DFT results

The nearest metal to an H on metal at an O vacancy holding one H (charge -1; with two electrons trapped on metals) in amorphous Ga-Zn oxide (Ga:Zn = 2:1) was studied in r²SCAN ΔSCF (remark: not checked against measurements; a learned potential made the glass; without the cell's charged background, about 0.2 eV higher per unit of positive charge; some sites may ionize in a larger cell; some sites include a lasting rearrangement of the glass), where its site-averaged Ga 2p CLS (20 Ga sites, site BE minus mean Ga BE in the defect-free film) equals -0.21 eV, its lowest Ga 2p binding energy shift among 20 Ga sites with respect to the Ga average in the defect-free film equals -0.83 eV, its highest Ga 2p core-level shift among 20 Ga sites, relative to the mean Ga 2p binding energy of the defect-free film equals 0.48 eV, its mean Ga 2p binding-energy shift of the 11 sites coordinated by 3 O and 1 H, referenced to the mean for Ga in the defect-free film equals -0.18 eV and its mean Ga 2p binding-energy shift of the 9 sites coordinated by 4 O and 1 H, referenced to the mean for Ga in the defect-free film equals -0.25 eV.
bulk InN (P63mc) in which sulfur occupies 6.25% of the nitrogen positions (impurity density 2.0×10²¹ cm⁻³) (neutral dopants in a periodic supercell, undoped r2SCAN lattice parameters, without SOC) was studied in TASK on r²SCAN geometries (remark: the same calculation in HSE06 missed its lab check), where its theoretical carrier-induced bandgap shift at matched electron density (undoped host, uniform neutralising background) equals -0.103 eV, its optical band gap widening (undoped host, same electron concentration, jellium background) equals 2.265 eV, its optical mass of the pristine host at the same free-electron density with compensating jellium equals 0.525 m_0 and its bare plasma frequency ω$_p$ of the dopant-free host with equally many electrons in jellium equals 2.29 eV.
Ge-O bond breaking in the cluster Ge(GeH$_3$)(OH)$_2$-OGeH$_3$, modelling the native oxide of germanium, by HF in aqueous solution (with 3 extra explicit water molecules and 1 M etchant, via an associative route) was studied in r²SCAN-D4/SMD//B3LYP-D4 (remark: this method missed its lab check), where its relative Gibbs energy of the post-reaction complex (25 °C, separated reactants as zero) equals 9.7 kJ mol⁻¹.
Within HISS + transition-state theory with r²SCAN prefactors, H at an interstitial site in a-In$_2$O$_3$ (180-atom cell, configuration 2) (remark: a learned potential made the glass; the activation energy is too high, to judge by measurements) is found to have a defect diffusivity at 100 °C in charge state +1, as log10(D in cm²/s) of -17.9 and a defect diffusivity at 200 °C in charge state +1, as log10(D in cm²/s) of -14.5.
adsorbed BCl$_3$ on bare Re(0001) (molecular adsorption, coverage 0.95 nm⁻²) was studied in vdW-DF2 (remark: the same calculation in r2SCAN+rVV10 missed its lab check; at best metastable, as a reacted form is lower in r2SCAN+rVV10), where its adsorption energy, negative when adsorption is favourable equals -0.67 eV.
An ordered monolayer of the thiol C11H25NS (R-SH → RS* + ½ H2, R = 11-aminoundecyl) on clean Al(111) (1-molecule cell, 4.84 molecules/nm²) was studied in rev-vdW-DF2 (remark: this kind of calculation missed its lab check), where its height of the monolayer's topmost atom above that of the uncoated surface, excluding hydrogen atoms equals 14.9 angstrom.
Within HSE06 hybrid DFT, Li$_{\mathrm{Ga}}$ in ordered Ga$_{0.5}$Al$_{0.5}$Sb (space group P$\bar{4}$m2, tetragonal) (atomically ordered alloy, each species in equilibrium with its pure elemental phase) (remark: not checked against measurements) is found to have a defect formation energy at mid-gap of 0.62 eV, a favoured charge state with the Fermi energy at the middle of the band gap of -2 e, a defect formation energy of the -1 charge state for E$_F$ at the valence band edge of 1.30 eV and a defect formation energy of the -2 charge state for E$_F$ at the valence band edge of 1.72 eV.
Within HSE06 hybrid DFT, the Nb$_{\mathrm{Zr}}$–N$_{\mathrm{O}}$ pair in monoclinic zirconia (space group P2$_1$/c, monoclinic) (minimum-energy configuration at every charge state) (remark: the pair may not be bound; its two charges lie on unlike sites or axes; not checked against measurements) is found to have an ε(−1/−2) − E$_v$ of 4.84 eV, a pressure coefficient of ε(-1/-2) − E$_V$ of 22 meV/GPa and a pressure coefficient of E$_C$ − ε(-1/-2) of -26 meV/GPa.